{"formula": "lanthanum heptatantalate", "sg": "P-6c2", "case": "electrons in the conduction band", "xc": "HSE06 + spin-orbit coupling", "Seebeck coefficient at 900 K and a carrier concentration of 1e+18 cm⁻³ [uV/K]": -726, "Seebeck coefficient at 900 K and a carrier concentration of 1e+19 cm⁻³ [uV/K]": -528, "Seebeck coefficient at 900 K and a carrier concentration of 1e+20 cm⁻³ [uV/K]": -331, "Seebeck coefficient at 900 K and a carrier concentration of 1e+21 cm⁻³ [uV/K]": -143}